Task: estimate the PET-MAD-S 1.6 (machine-learned potential) result for Ta2TiNb3C6 (P3m1).
Answer: bulk modulus 206 GPa

Q: What does PET-MAD-S 1.6 (machine-learned potential) give for Mg3Zn2S2Te3 (No. 44)?
A: The shear modulus (Hill average) is 19.29 GPa, the Young's modulus (Hill average) is 50.90 GPa, the Poisson's ratio (Hill average) is 0.319, the longitudinal speed of sound in a polycrystal is 4.270 km/s, the transverse speed of sound in a polycrystal is 2.201 km/s and the elastic Debye temperature is 244.2 K.